According to HSE06+D3(BJ), trigonal TiNb3S8 (space group P-3m1) (remark: doubtful: it includes the strain energy of another functional's geometry) has an E_mix (ref. TiS2 and NbS2, both P-3m1) of 3.212 meV per atom.